{"formula": "bare Cu(111)", "case": "ordered monolayer of the carboxylic acid C12H24O2 (R-COOH → RCOO* + ½ H2, R = undecyl), 5.21 molecules per nm², 2 per cell", "xc": "rev-vdW-DF2", "remark": "not checked against measurements", "reaction energy per molecule (from the uncoated surface and the gas, negative if favourable) [eV]": -1.46, "reaction energy per area (from the uncoated surface and the gas, negative if favourable) [eV/nm²]": -7.6, "work function of the uncoated surface [eV]": 5.07}
{"formula": "TaN(001)/a-HfO2/TaN(001) (+4.8 O/nm²)", "case": "N atom (bonded to 5 Ta at 2.15 to 2.36 Å; in the electrode's outer plane) in a stack", "xc": "r²SCAN ΔSCF", "remark": "atoms' shifts narrowly missed their lab check; one small model of the interface; the stack has a lower, rebuilt form", "core-level N 1s binding energy (from the Fermi level, calibrated to one measured line) [eV]": 397.29, "core-level N 1s binding-energy shift (relative to the mean line inside the electrode) [eV]": -0.73}